DFT results

LDA+U run on Cs2FeBrF6 in I4/mmm, opposite spins on successive (101) layers (remark: doubtful: the cells may differ in a second way, such as a distortion that only some of them made, so their differences needn't come from the stated change) finished: average volume per atom = 17.3 Å^3/atom
r2SCAN run on Mg2Pt2ZnIn in P-4m2, at 4 GPa finished: average volume per atom = 19.0 Å^3/atom
PBEsol run on Sc2Au2Zn3 in C2/m finished: average volume per atom = 17.2 Å^3/atom
MACE-MPA-0 (machine-learned potential) run on AgAuGa2Se8 in P-1 finished: average volume per atom = 23.8 Å^3/atom
rVV10 run on Zr2HfS2Se4 in P3m1, -0.75% equibiaxial strain in (0001) finished: average volume per atom = 24.7 Å^3/atom
r2SCAN run on ordered Sc0.75Ga0.25N in P-6m2 finished: average volume per atom = 12.9 Å^3/atom
PBEsol run on FePt2Ni in P4/mmm, uniaxial strain ∥ [100]: -0.5% finished: average volume per atom = 13.2 Å^3/atom
r2SCAN run on NiIn2SnO6 in R3 finished: average volume per atom = 11.9 Å^3/atom
SevenNet-0 (machine-learned potential) run on Ti3VO8 in Immm, -1.5% equibiaxial strain in (100) finished: average volume per atom = 10.4 Å^3/atom
MACE-MPA-0 (machine-learned potential) run on ordered In0.4Ga0.6N in R3m finished: average volume per atom = 13.4 Å^3/atom
MACE-MPA-0 (machine-learned potential) run on Nb6AlSnC2 in Fm-3m finished: average volume per atom = 15.6 Å^3/atom
PBEsol run on Ruddlesden-Popper Sr2SnO4 in I4/mmm, at 3 GPa finished: average volume per atom = 14.5 Å^3/atom
r2SCAN run on Hf4Zr2InBi2 in Amm2 finished: average volume per atom = 23.1 Å^3/atom
PET-OMat-S (machine-learned potential) run on Pb3SnHgSe5 in R3m finished: average volume per atom = 28.4 Å^3/atom
HSE06 run on CaAuF5 in P-1 finished: average volume per atom = 18.6 Å^3/atom
PET-OMat-S (machine-learned potential) run on CoPtNiSi3 in Pmm2 (remark: doubtful: it relaxed to a cell whose proportions differ from the given one's by over 8%) finished: average volume per atom = 13.8 Å^3/atom